crystal	symmetry	case	functional	remark	result	experiment
ZnGeN2	R3m	-	LAK	-	calculated band gap 0.00 eV	ZnGeN2 (Pna21): band gap 3.4 eV (direct)
FeMnCsF6	Imma, orthorhombic	-	r2SCAN	-	net magnetic moment 0.00 μB per atom	-
Al2Ga	P-3m1, trigonal	uniaxial strain ε = +1.5% along [0001]	r2SCAN	-	volume 16.5 Å³ per atom	-
GaB2PAs2	P3m1, trigonal	-	LDA	-	volume 15.4 Å³ per atom	-
ordered Si0.5Ge0.5	R-3m, rhombohedral	-	PBEsol	-	volume 21.3 Å³ per atom	-
HfY2GeO7	Cm, monoclinic	-	SevenNet-0 (machine-learned potential)	-	shear modulus (Hill average) 37.18 GPa; Young's modulus (Hill average) 99.98 GPa; Poisson's ratio (Hill average) 0.345; longitudinal speed of sound in a polycrystal 5.456 km/s; transverse speed of sound in a polycrystal 2.656 km/s; elastic Debye temperature 356.4 K	-
PbGe2Te3	P-3m1, trigonal	+1% (0001) biaxial strain	PBE	-	calculated band gap 0.59 eV	-
BiInAg4	R3, rhombohedral	-	PET-OMat-S (machine-learned potential)	-	formation energy 0.02 eV per atom	-
NbWReS6	-	sheet, +2.4% biaxial strain in its plane	PBE	-	ionization potential 5.58 eV	-
ordered Ge0.25Si0.75O2	P2/m, monoclinic	uniaxial strain ε = +1% along [100]	PBEsol	-	volume 8.3 Å³ per atom	-
HfSiC2	R3m, rhombohedral	-	AM05	doubtful	mean electron effective mass 0.46 electron masses	-
Al2CuNi	Cm, monoclinic	-	PBE	-	density 5.687 g/cm³; mean distance to the nearest neighbour 2.507 Å; lattice constant a 8.927 Å; lattice constant b 2.908 Å; lattice constant c 4.185 Å; β of the conventional cell 108.7 °	-